Calculated properties

Formula; Symmetry; Case; Method; Remark; Result
Ga3AlN3As; Cm; Si substituting for Ga (next to 4 N), 5.56% Si; v2-sregTM; -; density of states N(E) averaged over approximately EF ± 0.4 eV 0.060 states/eV per atom
NpCo2; Fd-3m, cubic; neutral cobalt vacancy, supercell size: 24 atoms; LDA; -; "density of states N(E) averaged over approximately EF ± 0.4 eV 2.173 states/eV per atom; spin polarization near EF 18.29 %; total spin magnetic moment of the cell 10.73 Bohr magnetons; largest atomic spin magnetic moment 1.892 Bohr magnetons"
Ag5Al3; R3m; -; r²SCAN; -; volume per atom 16.7 Å³ per atom
YSc4N5; R-3m, rhombohedral; oxygen-for-nitrogen substitution (site 1 of 3), 1 of 15 replaced; LDA; doubtful: it includes the strain energy of another functional's geometry; ΔE_sub -3.25 eV